First-principles data

compound; symmetry; functional; result
hexagonal NbTiC₂; P6̄m2, hexagonal; r2SCAN; "average DOS within approximately ±0.2 eV of the Fermi level 0.269 states/eV per atom; average band velocity magnitude at EF 6.296 10⁵ m/s"
orthorhombic IrAgNiCo; Pmm2, orthorhombic; HSE06; net magnetic moment μ 1.06 μB/atom
tetragonal PdPtAl₂; P4/mmm, tetragonal; HSE12s; "elastic constant C13 169.0 GPa; elastic constant C33 208.1 GPa; elastic constant C44 87.84 GPa; Poisson's ratio (Hill) 0.379"
trigonal Hg₂MgSSe₂; P3m1, trigonal; WC; average DOS within approximately ±0.2 eV of the Fermi level 0.418 states/eV per atom